{"compound": "HfSn2SSe5", "space_group": "P3m1", "method": "PET-OMat-S+D3(BJ) (machine-learned potential)", "G_VRH [GPa]": 19.02, "aggregate Young's modulus Y (VRH) [GPa]": 48.11, "elastic stiffness c11 [GPa]": 110.6, "elastic stiffness c12 [GPa]": 33.44, "elastic stiffness c13 [GPa]": 11.51, "elastic stiffness c33 [GPa]": 33.09}
{"compound": "InGaAl4Sb4P2", "space_group": "Cm", "method": "PET-OMAD-S (machine-learned potential)", "G_VRH [GPa]": 28.27, "aggregate Young's modulus Y (VRH) [GPa]": 72.62, "Poisson's ratio (Voigt–Reuss–Hill average)": 0.284, "Vickers hardness (empirical model) [GPa]": 4.268, "isotropic aggregate V_P [km/s]": 4.635, "S-wave velocity of the polycrystalline material [km/s]": 2.544}